{"formula": "tungsten substituting for gallium near the interface of amorphous HfO2 on amorphous InGaZnO4", "case": "2.8 Å into the amorphous InGaZnO4 from interface 1", "xc": "TASK", "remark": "one site in one model; a metastable level in HSE06; the glass itself may hold the carrier; a lower state of another sort isn't counted", "Fermi level above the amorphous InGaZnO4 VBM at which charge states +3 and +2 have equal formation energy [eV]": 2.16}
{"formula": "an O vacancy near the interface of amorphous Al2O3 on amorphous InGaZnO4", "case": "2.5 Å into the amorphous InGaZnO4 from interface 2", "xc": "TASK", "remark": "one site in one model; one charge is only metastable; the defect moves or rebonds away from this site; a lower state of another sort isn't counted; a nearby site is lower; a lower structure may be missing; the same calculation in HSE06 missed its lab check", "Fermi level above the amorphous InGaZnO4 VBM at which charge states +2 and +1 have equal formation energy [eV]": 3.82}
{"formula": "nitrogen substituting for oxygen near the interface of amorphous SiO2 on amorphous InGaZnO4", "case": "6.3 Å into the amorphous InGaZnO4 from interface 2", "xc": "TASK", "remark": "one site in one model; a metastable level in HSE06; the same calculation in HSE06 missed its lab check", "Fermi level above the amorphous InGaZnO4 VBM at which charge states +1 and 0 have equal formation energy [eV]": 1.13, "Fermi level above the amorphous InGaZnO4 VBM at which charge states 0 and -1 have equal formation energy [eV]": 1.31}